DFT results

When SnGa4Se7 in Pc (+1% [001] uniaxial strain, lateral dimensions fixed) is calculated with DFT-PBEsol (remark: doubtful), the m_h* (harmonic average over directions) is 1.416 m_e.